{"compound": "gas-phase ionizing electron–V(O)H3 collision yielding H + V(O)H2⁺ + 2e with the ion in a rearranged structure", "method": "PBE0-D3(BJ)//ωB97X-D3(BJ)", "remark": "not checked against measurements", "thermochemical reaction threshold ΔE(0 K) [eV]": 9.29}
{"compound": "gas-phase dissociative ionization e⁻ + Ru(Me-amd) → Ru + Me-amd⁺ (rearranged) + 2 e⁻", "system": "Me-amd: N,N'-dimethylacetamidinato", "method": "CCSD(T)//ωB97X-D3(BJ)", "remark": "not checked against measurements; a ground state's spin is unsure; an atom's spin-orbit lowering may be too small", "thermochemical reaction threshold ΔE(0 K) [eV]": 11.14}
{"compound": "gas-phase dissociative electron attachment e⁻ + GeF4(NHMe2) → GeF4⁻ + HNMe2", "method": "B2GP-PLYP-D3(BJ)//ωB97X-D3(BJ)", "remark": "not checked against measurements", "thermochemical reaction threshold ΔE(0 K) [eV]": -0.38}
{"compound": "gas-phase dissociative electron attachment e⁻ + Ir(OMe)3 → Ir(OMe)2⁻ + OCH3", "method": "PBE0-D3(BJ)//ωB97X-D3(BJ)", "remark": "not checked against measurements", "thermochemical reaction threshold ΔE(0 K) [eV]": 1.03}
{"compound": "gas-phase dissociative ionization e⁻ + NMe2 → MeN=CH2 + H⁺ + 2 e⁻", "system": "parent molecule: dimethylaminyl radical", "method": "CCSD(T)//ωB97X-D3(BJ)", "remark": "not checked against measurements", "thermochemical reaction threshold ΔE(0 K) [eV]": 15.00}
{"compound": "ion-pair production in the gas phase (e + SbBr2 → SbBr⁺ + Br⁻ + e)", "method": "ωB97M-V//ωB97X-D3(BJ)", "remark": "not checked against measurements", "thermochemical reaction threshold ΔE(0 K) [eV]": 7.57}
{"compound": "dissociative electron attachment to gas-phase RhOBr2 yielding RhOBr⁻ + Br", "method": "B2GP-PLYP-D3(BJ)//ωB97X-D3(BJ)", "remark": "not checked against measurements", "thermochemical reaction threshold ΔE(0 K) [eV]": -0.25}
{"compound": "gas-phase dissociative electron attachment e⁻ + PhNO2 → Ph⁻ + NO2", "system": "parent molecule: nitrobenzene", "method": "ωB97M-V//ωB97X-D3(BJ)", "remark": "not checked against measurements", "thermochemical reaction threshold ΔE(0 K) [eV]": 2.04}